Calculated properties

Within HSE, the (100) face of Rh₈Co (space group I4/mmm, #139) (8.0 Å film) (remark: not the ground state; doubtful: it includes the strain energy of another functional's geometry) is found to have a surface energy of 2.16 J/m².
Within HSE, the (010) face of Ru₂AgCu₃ (space group Amm2, #38) (5.0 Å film) (remark: doubtful: it includes the strain energy of another functional's geometry) is found to have a surface energy of 1.38 J/m².
The (001) face of Au₆Ag₅In (space group Immm, #71) (12.2 Å film) was studied in AM05 (remark: doubtful: it includes the strain energy of another functional's geometry), where its surface energy equals 1.32 J/m².
The (001) face of BaIrGe (space group P2₁3, #198) (10.1 Å film) was studied in HSE (remark: doubtful: it includes the strain energy of another functional's geometry), where its surface energy equals 0.75 J/m².
Within MS-B86bl, the (010) face of AgSbSe (space group Pnma, #62) (8.6 Å film) (remark: doubtful: it includes the strain energy of another functional's geometry) is found to have a surface energy of 0.24 J/m².
The (001) face of TiV₃ (space group Cmcm, #63) (8.4 Å film) was studied in HSE (remark: doubtful: it includes the strain energy of another functional's geometry), where its surface energy equals 2.24 J/m².
Within GGA-PBEsol, the (100) face of MnFeSi₂ (space group P2₁, #4) (4.4 Å film) is found to have a surface energy of 2.48 J/m².
Within r²SCAN, the (100) surface of HfNb2N (space group P4/nmm) (6.5 Å film) is found to have a surface energy of 2.51 J/m².